Computed values

formula	space group	system	theory	ΔEf [eV/atom]	expt.
monoclinic CuOsO4	P2/c, monoclinic	-	DFT (r2SCAN)	-0.96	-
hexagonal CaAuP	P63/mmc, hexagonal	-	DFT (PBEsol)	-0.93	-
hexagonal Cs2CaScI6	P63/mmc, hexagonal	-	r2SCAN+rVV10	-1.66	-
tetragonal NpNiB4	I4/mmm, tetragonal	-	DFT (r2SCAN)	-0.56	-
triclinic Ge(AsO4)(OH)·H2O	P-1, triclinic	-	r2SCAN+rVV10	-1.34	-
Li2IrSi3	P63/mmc	-	DFT (PBE)	-0.48	-
tetragonal Bi2HgO2Se2	P-4m2, tetragonal	-	HSE06+D3	-0.78	-
monoclinic AgTe3	P21/c, monoclinic	-	DFT (r2SCAN)	0.02	-
Li4BeO3	Cccm	-	DFT (r2SCAN)	-2.17	-
tetragonal BaCu6SiP	P4mm, tetragonal	-	r2SCAN+rVV10	-0.25	-
tetragonal Li2Ni4In2C	P4/mmm, tetragonal	-	DFT (r2SCAN)	-0.11	-
NpV2PoO8	Imm2	-	DFT (r2SCAN)	-2.45	-
triclinic Li4Fe5(PO4)6	P-1, triclinic	-	r2SCAN+U	-2.32	-
monoclinic CsBiS2	P21/m, monoclinic	-	r2SCAN+rVV10	-0.90	-
SrCdSe2	R-3m	-	r2SCANh	-1.51	-
orthorhombic Sr2Ca2Mn3O9	Imm2, orthorhombic	-	PBE+U	-2.53	-
monoclinic NiMn2Cl6	P2/m, monoclinic	-	r2SCAN+U	-1.40	-
orthorhombic LaSnF7	Pmmn, orthorhombic	-	r2SCAN+rVV10	-3.50	-
ZrB2C2	Pbam	-	DFT (PBE)	-0.43	-
monoclinic BaFe2(PO4)2	C2, monoclinic	-	DFT (r2SCAN)	-2.37	-
Mo2CoB2	Immm	-	DFT (r2SCAN)	-0.46	-
rhombohedral Cs5PtSeI	R3m, rhombohedral	without spin polarization	DFT (r2SCAN)	-0.92	-
orthorhombic Tl2BaHgSe4	I222, orthorhombic	-	r2SCAN+rVV10	-0.86	-
LiAlP2O7	P21	-	hybrid DFT (HSE06)	-2.60	-
orthorhombic Ca2YH7	Imm2, orthorhombic	-	DFT (r2SCAN)	-0.64	-
tetragonal Rb3AuO2	P42/mnm, tetragonal	-	r2SCAN+rVV10	-1.13	-
CrCoB2	Pmc21	-	DFT (PBE)	-0.38	-
rhombohedral Gd8O5N4H2	R-3m, rhombohedral	-	DFT (r2SCAN)	-2.42	-
trigonal Zr2(CN2)N2	P-3m1, trigonal	-	r2SCAN+rVV10	-1.33	-
CaSb	Fm-3m	no spin	r2SCAN+rVV10	-0.78	-
tetragonal CsClO4	P4/nmm, tetragonal	-	DFT (r2SCAN)	-0.73	CsClO4 (H0_2, Pnma): formation enthalpy = -434.4 kJ/mol, or -0.7504 eV/atom (298.15 K)
tetragonal KCdBi2	I4/mmm, tetragonal	-	DFT (r2SCAN)	-0.26	-